DFT results

Within transition-state theory on r2SCAN-D4//ωB97M-V, the gas-phase reaction Sr(OiPr)2 → SrH(OiPr) + Me2CO (remark: not checked against measurements; the saddle lies below the separated products) is found to have a log10 of the high-pressure-limit rate constant in s⁻¹ at 200 °C of -3.9, a log10 of the high-pressure-limit rate constant in s⁻¹ at 300 °C of 0.2 and a log10 of the high-pressure-limit rate constant in s⁻¹ at 400 °C of 3.1.
Within ωB97M-V/C-PCM//B3LYP-D4, Si–O bond cleavage in Si(OH)₂F-OH by HF with H₃O⁺ in aqueous solution (associative mechanism, 3 additional explicit waters, preformed etchant complex at 1 mol/L) (remark: this method missed its lab check; in ωB97M-V/SMD it lies below a neighboring minimum, so is no barrier from that side) is found to have a ΔG of TS2 vs. separated reactants (H transfer, 25 °C) of 31.2 kJ mol⁻¹.
The reaction [C4H9S]* + Hf(OtBu)4 → OtBu* + [C4H9S]Hf(OtBu)3 (Hf(OtBu)4 = tetrakis(tert-butoxo)hafnium) at a full inhibitor layer of butanethiol (bound by BuSH + OH* → C4H9S* + H2O; 3.3 per nm²), less one molecule per cell, on amorphous HfO2 with 6.7 OH per nm² (1.19 nm² cell, gas at 10 Pa) was studied in transition-state theory on r2SCAN+rVV10 (remark: not checked against measurements; crowded by its periodic images; in the adsorbed product the ligand only bridges to the surface; no saddle was found; one patch of a glass that a learned potential made; the products lie above the transition state; with estimated vibrations), where its log10 of the net rate per site in s⁻¹ at 150 °C, for this reaction in the absence of competing ones equals -12.9, its log10 of the net rate per site in s⁻¹ at 250 °C, for this reaction in the absence of competing ones equals -10.1 and its log10 of the net rate per site in s⁻¹ at 350 °C, for this reaction in the absence of competing ones equals -8.2.
Within LDA, polar orthorhombic (Pca21) Hf0.5Zr0.5O2 with Ga on 3.12% of the cation sites, Sc on 3.12% of the cation sites and compensating vacancies on 1.56% of the O sites (stress-free, one quasi-random Hf15Zr15GaScO63 cell, uniform polarization reversal through the tetragonal structure) (remark: not checked against measurements) is found to have an energy barrier to polarisation reversal, ΔE_b of 50.2 meV per formula unit, an energy of the polarization-reversed state with respect to the starting state, for a fixed dopant arrangement of 32.1 meV per formula unit and a switched charge density along c divided by two (P_s) of 50.9 μC/cm2.
Within r²SCAN, an O atom (bonded to 2 Ga and 1 Zn at 1.91 to 2.04 Å) in amorphous InGaZnO4 of low density (4.75 g/cm³) (defect-free, quenched sample 5) (remark: such values missed their lab check; a learned potential made the glass) is found to have a C_Q(¹⁷O) of 3.91 MHz and a quadrupolar asymmetry parameter η_Q of 0.72.
Within r2SCAN+rVV10, a Cl atom (bonded to Ta; Cl-Ta 2.26 Å) of intact adsorbed TaCl5 on amorphous SiO₂ with 4.1 OH groups/nm² (θ = 0.69 nm⁻²) (remark: one small patch, and a learned potential made the glass; the surface is metastable, as it has a lower form) is found to have a perpendicular height above the outermost heavy atom of the adsorbate-free substrate of 4.4 Å.
A C atom (bonded to H, C and N; one of 2 alike) of intact adsorbed imidazole on (110) surface of molybdenum with a 2×1 superstructure of oxygen in threefold hollows at half-monolayer coverage (θ = 0.89 nm⁻²) was studied in r2SCAN+rVV10 (remark: at best metastable, as a reacted form is lower), where its bond length d(C-H) equals 1.08 Å, its d(C–C) equals 1.36 Å, its bond length d(C-N) equals 1.39 Å and its perpendicular height above the outermost heavy atom of the adsorbate-free substrate equals 1.7 Å.
Within HSE, Pt incorporated on the Y sublattice in cubic yttria (24d site, 6-fold O coordination, mean distance 2.28 Å) (remark: spin-orbit coupling matters here, and is left out; less sure for a partly filled d or f shell; a charge may not be stable; the carriers may be the host's own; the host's gap may be too narrow) is found to have an E(+3/+2) - E_VBM of 0.09 eV and an E_CBM - E(+3/+2) of 5.56 eV.